compound & symmetry & functional & result \\
\hline
C5H4CuNS & C2/c & r2SCAN+rVV10 & nearest neighbours (H–C) 1.08 Å; nearest neighbours (N–C) 1.35 Å; nearest neighbours (C–C) 1.38 Å; nearest neighbours (C–S) 1.74 Å; nearest neighbours (N–Cu) 1.97 Å \\
Sc2CrH6 & Fm-3m & r2SCAN & nearest neighbours (Cr–H) 1.68 Å; nearest neighbours (Sc–H) 2.31 Å \\
Ga4La3Pd4 & Immm, no. 71 & r2SCAN & nearest neighbours (Pd–Ga) 2.62 Å; nearest neighbours (La–Pd) 3.04 Å \\
AlCl4Sb2Se2 & P-1, no. 2 & r2SCAN+rVV10 & nearest neighbours (Al–Cl) 2.13 Å; nearest neighbours (Sb–Se) 2.62 Å \\
CrPt2Ru & P4/mmm, no. 123 & r2SCAN & nearest neighbours (Cr–Ru) 2.71 Å; nearest neighbours (Pt–Pt) 2.71 Å \\
Cu2GaZn2 & C2/m, no. 12 & r2SCAN & nearest neighbours (Zn–Zn) 2.55 Å; nearest neighbours (Cu–Zn) 2.59 Å; nearest neighbours (Cu–Ga) 2.60 Å \\
Ba2H6Os & Fm-3m, no. 225 & r2SCAN & nearest neighbours (Os–H) 1.73 Å; nearest neighbours (Ba–H) 2.86 Å \\
Li3Cd2AuO6 & C2/m & r2SCAN & nearest neighbours (Li–O) 2.00 Å; nearest neighbours (Au–O) 2.01 Å; nearest neighbours (Cd–O) 2.32 Å \\
Cs2HgRb2Sb2 & R-3m, no. 166 & r2SCAN+rVV10 & nearest neighbours (Hg–Sb) 2.66 Å; nearest neighbours (Rb–Sb) 3.61 Å; nearest neighbours (Cs–Hg) 3.90 Å \\
ordered Y2BiTe0.5Se0.5 & P2/m, no. 10 & r2SCAN+rVV10 & nearest neighbours (Y–Se) 2.99 Å; nearest neighbours (Y–Bi) 3.05 Å; nearest neighbours (Y–Te) 3.07 Å \\
Ba2CaSr3Te6 & C2/m, no. 12 & r2SCAN+rVV10 & nearest neighbours (Ca–Te) 3.29 Å; nearest neighbours (Sr–Te) 3.30 Å; nearest neighbours (Ba–Te) 3.41 Å \\
AcAgPb & P6_3mc, no. 186 & r2SCAN & nearest neighbours (Ag–Pb) 2.91 Å; nearest neighbours (Ac–Ag) 3.40 Å \\
NaGdCu2F8 & I422 & r2SCAN+U & nearest neighbours (Cu–F) 1.90 Å; nearest neighbours (Gd–F) 2.31 Å; nearest neighbours (Na–F) 2.40 Å \\
RbS2Se & P1, no. 1 & r2SCAN+rVV10 & nearest neighbours (S–S) 2.03 Å; nearest neighbours (Se–S) 2.26 Å; nearest neighbours (Rb–S) 3.27 Å \\
Pd4AlGe & Pmc21 & r2SCAN & nearest neighbours (Pd–Al) 2.48 Å; nearest neighbours (Pd–Ge) 2.51 Å \\
CCo2CrGa & P4/mmm, no. 123 & r2SCAN & nearest neighbours (Co–C) 1.88 Å; nearest neighbours (Cr–C) 1.91 Å; nearest neighbours (Cr–Ga) 2.66 Å \\
CeGe2LiMg2 & P-3m1, no. 164 & r2SCAN & nearest neighbours (Mg–Ge) 2.70 Å; nearest neighbours (Li–Mg) 2.82 Å; nearest neighbours (Ce–Ge) 3.16 Å \\
K4O4Os & C2/m, no. 12 & r2SCAN & nearest neighbours (Os–O) 1.89 Å; nearest neighbours (K–O) 2.64 Å \\
Al3Pd2Ti3 & Pmmm, no. 47 & r2SCAN & nearest neighbours (Pd–Al) 2.70 Å; nearest neighbours (Ti–Ti) 2.74 Å; nearest neighbours (Ti–Al) 2.75 Å \\
Y2ZrGaN & P4/mmm & r2SCAN & nearest neighbours (Zr–N) 2.21 Å; nearest neighbours (Y–N) 2.38 Å; nearest neighbours (Y–Ga) 3.25 Å \\
Ag2AlCaGa & Imm2, no. 44 & r2SCAN & nearest neighbours (Ag–Ga) 2.53 Å; nearest neighbours (Ga–Al) 2.63 Å; nearest neighbours (Ca–Ga) 3.26 Å \\
As4Ni2Pd2TiZr2 & Pm, no. 6 & r2SCAN & nearest neighbours (Ni–As) 2.36 Å; nearest neighbours (Pd–As) 2.51 Å; nearest neighbours (Ti–As) 2.56 Å; nearest neighbours (Zr–As) 2.75 Å \\
ScAg6Zn8 & R-3 & r2SCAN & nearest neighbours (Zn–Zn) 2.60 Å; nearest neighbours (Ag–Zn) 2.63 Å; nearest neighbours (Sc–Ag) 2.92 Å \\
MgSnYb & P-62m, no. 189 & r2SCAN & nearest neighbours (Mg–Sn) 2.92 Å; nearest neighbours (Yb–Sn) 3.23 Å \\
C13H24OS2 & P2_1, no. 4 & r2SCAN+rVV10 & nearest neighbours (C–H) 1.09 Å; nearest neighbours (O–S) 1.50 Å; nearest neighbours (C–C) 1.52 Å; nearest neighbours (C–S) 1.81 Å \\
SrCu2SiS4 & I222 & r2SCAN & nearest neighbours (Si–S) 2.14 Å; nearest neighbours (Cu–S) 2.22 Å; nearest neighbours (Sr–S) 3.11 Å \\
Ag3Au4Ge & I4/mmm, no. 139 & r2SCAN & nearest neighbours (Ag–Au) 2.88 Å; nearest neighbours (Au–Ge) 2.88 Å \\
C16H32Co3N6O16S2 & P-1, no. 2 & r2SCAN+rVV10 & nearest neighbours (N–H) 1.02 Å; nearest neighbours (H–C) 1.09 Å; nearest neighbours (C–O) 1.25 Å; nearest neighbours (N–C) 1.47 Å; nearest neighbours (O–S) 1.47 Å; nearest neighbours (Co–O) 2.05 Å \\
Li4Y3ScTe8 & R-3m & r2SCAN+rVV10 & nearest neighbours (Sc–Te) 2.97 Å; nearest neighbours (Li–Te) 3.00 Å; nearest neighbours (Y–Te) 3.06 Å \\
HfRh2Ir & P4/mmm & r2SCAN & nearest neighbours (Hf–Ir) 2.77 Å; nearest neighbours (Rh–Rh) 2.77 Å \\
Ce3NiS7Si & P6_3, no. 173 & r2SCAN & nearest neighbours (Si–S) 2.10 Å; nearest neighbours (Ni–S) 2.20 Å; nearest neighbours (Ce–S) 2.82 Å \\
AlHfNTi2 & Cmcm, no. 63 & r2SCAN & nearest neighbours (Ti–N) 2.09 Å; nearest neighbours (Hf–N) 2.23 Å; nearest neighbours (Ti–Al) 2.78 Å \\